| formula | space group | system | functional | remark | μ_e,∥c (300 K) [cm² V⁻¹ s⁻¹] |
|---|---|---|---|---|---|
| GeS | P3m1 | - | PBEsol on HSE06 bands with spin–orbit coupling | doubtful | 69.02 |
| 1T-HfS2 | P-3m1 | at 1.5 GPa | PBEsol on HSE06 bands with spin–orbit coupling | doubtful | 14.88 |